HISS gives Sn₃Si₅C₆Ge₂ (R3m, #160) a density of electronic states g(E) within roughly 0.4 eV on either side of the Fermi level of 0.087 states/eV per atom.
SOGGA predicts that Cu substituting for Mn in MnCo2Ge (Fm-3m) (1 in 8) has a density of electronic states g(E) within roughly 0.4 eV on either side of the Fermi level of 0.537 states/eV per atom, a spin polarisation of the electronic states near the Fermi level of 26.44 %, a net spin magnetic moment per cell of 36.5 Bohr magnetons and a largest on-site spin moment of 3.027 Bohr magnetons.
LDA gives a neutral Ti-on-Ni antisite in TiNiSi4 (C2/m) (36-atom cell) a density of electronic states g(E) within roughly 0.4 eV on either side of the Fermi level of 0.373 states/eV per atom.
rev-vdW-DF2+U gives a lanthanum dopant on a calcium site in BaCaCuBiO₅ (P4mm, #99) (1-in-4 replacement) a density of electronic states g(E) within roughly 0.4 eV on either side of the Fermi level of 0.278 states/eV per atom, a spin polarisation of the electronic states near the Fermi level of 4.47 %, a net spin magnetic moment per cell of 0.116 Bohr magnetons and a largest on-site spin moment of 0.071 Bohr magnetons.
PBEsol gives a silicon dopant on a manganese site in C38-type manganese aluminum germanide (x_Si = 12.5%) a density of electronic states g(E) within roughly 0.4 eV on either side of the Fermi level of 0.535 states/eV per atom, a spin polarisation of the electronic states near the Fermi level of -28.43 %, a net spin magnetic moment per cell of 10.53 Bohr magnetons and a largest on-site spin moment of 1.982 Bohr magnetons.
r2SCAN-L gives Nb₉Pd₂₆Ge (I4/mmm, #139) a density of electronic states g(E) within roughly 0.4 eV on either side of the Fermi level of 0.516 states/eV per atom.
AM05 gives neutral boron in an interstitial position in NiSb₂ (nickel diantimonide) (Pa-3, #205) (24-atom host supercell) a density of electronic states g(E) within roughly 0.4 eV on either side of the Fermi level of 0.398 states/eV per atom.
r2SCAN predicts that a phosphorus dopant on a bismuth site in Zr₆Bi₂As (P31m, #157) (1-in-6 replacement) has a density of electronic states g(E) within roughly 0.4 eV on either side of the Fermi level of 0.726 states/eV per atom.
r2SCAN gives a cesium dopant on a barium site in BaSi₂ (barium disilicide) (P6/mmm, #191) (x_Cs = 6.25%) a density of electronic states g(E) within roughly 0.4 eV on either side of the Fermi level of 0.478 states/eV per atom.
PBEsol gives a neutral vacant magnesium site in MgPt₃ (Pm-3m, #221) (32-atom host supercell) a density of electronic states g(E) within roughly 0.4 eV on either side of the Fermi level of 0.784 states/eV per atom.
HSE06 predicts that a carbon dopant on a nitrogen site (site 1 of 8) in W₅Cr₃N₈ (P3m1, #156) (x_C = 4.17%) has a density of electronic states g(E) within roughly 0.4 eV on either side of the Fermi level of 0.233 states/eV per atom, a spin polarisation of the electronic states near the Fermi level of 10.21 %, a net spin magnetic moment per cell of 18.3 Bohr magnetons and a largest on-site spin moment of 2.188 Bohr magnetons.
mBEEF predicts that a nickel dopant on a palladium site in PdAl₅ (I4/mcm, #140) (1-in-8 replacement) has a density of electronic states g(E) within roughly 0.4 eV on either side of the Fermi level of 0.255 states/eV per atom.